Calculated properties

α-cristobalite SiO2(101) with 4.9 single silanols per nm², O atom (in C2H6AlO3; bonded to 2 O) of the adsorbed product of the step O-AlMe2* + O3 → O-AlMe(CH2-OOOH)* (earlier: AlMe3 monomer binds at O-H and loses Me as CH4), coverage 0.61 per nm² by HSE06 ΔSCF on r2SCAN+rVV10 geometries (remark: its lab check passed, but had no case like this; the product may have lower forms; less sure, as electrons probably drifted into a level that the hole pulls down) → O 1s XPS peak position on a binding-energy scale zeroed at the adsorbate-free surface's vacuum level and calibrated with one measured line 540.61 eV, O 1s core-level shift with respect to the substrate line 2.66 eV